Simulation summary

1. tetragonal Zn5Te4Se(130) in I-4: r2SCAN+rVV10 surface energy 0.58 J/m²
2. cubic Zn27O26S(110) in F-43m: r2SCAN meta-GGA surface energy 1.04 J/m²
3. tetragonal Li2AlBO4(110) in I-4: r2SCAN meta-GGA surface energy 1.38 J/m²
4. Tl2SiS3 in P-1, (110) surface: r2SCAN+rVV10 surface energy 0.25 J/m²
5. orthorhombic SrAu2In2(113) in Pnma: r2SCAN meta-GGA surface energy 0.71 J/m²
6. cubic PtBiSb(110) in P213: r2SCAN meta-GGA surface energy 0.86 J/m²
7. CaFe2O4-type strontium indate(410): r2SCAN+rVV10 surface energy 1.48 J/m²
8. monoclinic Ca5Al2Si3O14(31-1) in C2/c: r2SCAN meta-GGA surface energy 1.29 J/m²
9. orthorhombic Pd6Se(010) in Pnma: r2SCAN+rVV10 surface energy 1.27 J/m²
10. monoclinic Ca2Sn2As3P(021) in C2: r2SCAN+rVV10 (remark: perhaps lowered by a distortion) surface energy 0.66 J/m²
11. orthorhombic Sc2Co5B4(111) in Fmmm, no spin: r2SCAN meta-GGA surface energy 2.77 J/m²
12. monoclinic Hf2Fe7(001) in C2/m: r2SCAN meta-GGA surface energy 2.25 J/m²
13. trigonal CoGa15Si16O48(10-10) in P31m: r2SCAN meta-GGA surface energy 1.38 J/m²
14. gamma-TiAl in P4/mmm, (101) surface: r2SCAN meta-GGA surface energy 1.68 J/m²
15. monoclinic AsTeSe4(11-1) in C2/m: r2SCAN+rVV10 surface energy 0.28 J/m²
16. Th6Mn23-type Zr6Fe23(111): r2SCAN meta-GGA surface energy 2.34 J/m²
17. Nb3WMo6 in P21/m, (110) surface: r2SCAN meta-GGA surface energy 3.23 J/m²
18. hexagonal WIrB4(20-23) in P-6m2: r2SCAN meta-GGA surface energy 2.70 J/m²
19. AlB2-type yttrium diboride(21-31) in P6/mmm: r2SCAN meta-GGA surface energy 1.98 J/m²
20. Ag8Hg16In7NbSe32 in P1, (101) surface: r2SCAN+rVV10 surface energy 0.33 J/m²
21. monoclinic Cs3BP2(001) in C2/c: r2SCAN meta-GGA surface energy 0.22 J/m²
22. hexagonal ScAlN2(11-20) in P63mc: r2SCAN+rVV10 surface energy 2.13 J/m²
23. triclinic Hf7ZrO16(10-1) in P1: r2SCAN meta-GGA surface energy 1.45 J/m²
24. cubic CaScPd2(111) in Fm-3m: r2SCAN meta-GGA surface energy 1.05 J/m²